Simulation summary

Hf<sub>3</sub>VNi<sub>2</sub>Si<sub>4</sub> (hafnium vanadium nickel silicide) in Cm, No. 8
functional: r2SCAN
calculated band gap: 0.00 eV

Li<sub>3</sub>GdF<sub>6</sub> (lithium gadolinium fluoride) in P2<sub>1</sub>/m, No. 11
functional: r2SCAN+rVV10
calculated band gap: 5.49 eV

VReTcP in I-4
functional: r2SCAN
calculated band gap: 0.00 eV

rhombohedral perovskite CsGeCl<sub>3</sub>
functional: HSEsol
calculated band gap: 4.80 eV

SrCaGe (strontium calcium germanide) in Pnma, No. 62
functional: r2SCAN
calculated band gap: 0.65 eV

orthorhombic CaFeO<sub>3</sub>
functional: PBE+U
calculated band gap: 0.00 eV

NaLiGeS<sub>3</sub> in Cc, No. 9
functional: HSE06
calculated band gap: 2.82 eV

Th(SO<sub>4</sub>)(SeO<sub>3</sub>) in Pmn2<sub>1</sub>, No. 31
functional: HSE06
calculated band gap: 6.43 eV

ZnMn2O3 in Cmc21
functional: r2SCAN
calculated band gap: 0.49 eV

RbNb<sub>2</sub>MoRe<sub>3</sub>Te<sub>6</sub> in Pm, No. 6
functional: HSE06
calculated band gap: 0.84 eV

half-Heusler HfRhBi
functional: HSE06
calculated band gap: 0.75 eV

Tl<sub>3</sub>OI in Pm-3m, No. 221
functional: HSE06
calculated band gap: 0.00 eV

UIrPN in P4/nmm, No. 129
functional: r2SCAN
calculated band gap: 0.00 eV

GdZrN<sub>2</sub> (gadolinium zirconium nitride) in R-3m, No. 166
functional: r2SCAN
calculated band gap: 0.00 eV

O3-LiFeO<sub>2</sub>
functional: r2SCAN
calculated band gap: 1.28 eV

Sb2OS2 in Pnma
functional: HSE06
calculated band gap: 2.42 eV

MnI<sub>2</sub>·2H<sub>2</sub>O in Imm2, No. 44
functional: r2SCAN+rVV10
calculated band gap: 3.12 eV

CaSiN<sub>2</sub> in I-42d, No. 122
functional: HSE06
calculated band gap: 5.42 eV
lab value: CaSiN2 (orthorhombic, Pbca): optical gap 4.16 eV (powder, diffuse reflection spectrum)

AgCoPdCl<sub>6</sub> (silver cobalt palladium chloride) in Cm, No. 8
functional: r2SCAN+U
calculated band gap: 0.10 eV

MnF<sub>2</sub> (manganese fluoride) in Pa-3, No. 205
functional: r2SCAN+U
calculated band gap: 3.52 eV
lab value: MnF2 (phase not stated): band gap 9.9 eV (polymorph uncertain)

Lu<sub>2</sub>CdTiO<sub>6</sub> (lutetium cadmium titanium oxide) in R3, No. 146
functional: HSE06
calculated band gap: 4.76 eV

Sr-Mg-Bi compound SrMg<sub>2</sub>Bi<sub>2</sub> in P-3m1, No. 164
functional: HSE06
calculated band gap: 1.13 eV

TaRe2C2 in Cmcm
functional: r2SCAN
calculated band gap: 0.00 eV

CsAlF<sub>4</sub> (cesium aluminum fluoride) in P-62m, No. 189
functional: DD-r2SCANH with spin-orbit coupling
calculated band gap: 12.85 eV